Calculated properties

* ZrWGe [I4/mmm]: r2SCAN formation energy -0.52 eV per atom
* Ca2ZnS3 [P-3m1]: HSE06 electron effective mass 0.45 m₀
* Ga4NPSb2 [R3m]: r2SCAN mean atomic volume 22.1 Å³ per atom
* SrAg2GeS4 [Pmn21]: PBEsol mean atomic volume 23.5 Å³ per atom
* La3Ag2NiGa2Sn [Amm2]: r²SCAN+rVV10 D(E) averaged from about 0.4 eV below to about 0.4 eV above EF 0.601 states/eV per atom
* CsVAs2O7 [C2]: vdW-DF-cx largest local spin magnetic moment μ_spin 1.802 μ_B
* Ba2MgSeO6 [Fm-3m]: HSE06 calculated band gap 2.60 eV
* SiTe [C2], under uniaxial strain of +0.5% in the [100] direction: HSE06+D3 maximum first-shell bond length around tellurium 2.524 Å, mean ε_trans -0.197 %
* L10 PtCo [P4/mmm]: LDA (remark: not the ground state) calculated band gap 0.00 eV [observed: PtCo (phase not stated): band gap 0 eV (metallic, no gap)]
* CuSb [P21/m], at 4 GPa: r2SCAN lattice parameter along the a axis 3.797 Å, cell length b 3.894 Å, unit cell dimension c 5.207 Å, ρ 8.573 g/cc, ⟨dNN⟩ 2.604 Å, shortest Sb–neighbor distance in the first coordination shell 2.692 Å
* LiSbSe2 [R-3m], lattice fixed to that of InSbSe2: PET-OMat-S (machine-learned potential) VRH shear modulus G 7.07 GPa, isotropic Young's modulus in the Voigt–Reuss–Hill (VRH) scheme 18.51 GPa, elastic tensor component C11 46.07 GPa, elastic tensor component C12 9.41 GPa, elastic tensor component C13 1.32 GPa, elastic tensor component C33 33.20 GPa
* WSn4C5 [P3m1]: r²SCAN+rVV10 D(E) averaged from about 0.2 eV below to about 0.2 eV above EF 0.216 states/eV per atom